crystal; system; functional; Te 5p character of the excess-electron orbital in the relaxed anion [%]; Cl 3p character of the excess-electron orbital in the relaxed anion [%]; RMS radius of the excess-electron orbital in the relaxed anion [angstrom]
gaseous TeCl(NiPr2); name: chloro(diisopropylamido)tellurium; ωB97M-V//ωB97X-D3(BJ); 85; 12; 1.9